First-principles data

## plasma-free ALD of Rh metal on Rh(111) with [RhCl(PF3)2]2 and Al(CH3)3, doses: 10 Pa for 2 s then 100 Pa for 10 s, with 5 s purges
a mean-field microkinetic model on r2SCAN+rVV10//rev-vdW-DF2 (worse than guessing on published processes) results
remark: this model missed its lab check; the slab's lower magnetic state isn't used; no growth of Rh, with solid C favoured; that may be false, as this functional puts deposition too far uphill
net areal density of Rh atoms added per cycle at 100 °C: 0.00 atoms/nm²
net areal density of Rh atoms added per cycle at 200 °C: 0.00 atoms/nm²
net areal density of Rh atoms added per cycle at 300 °C: 0.00 atoms/nm²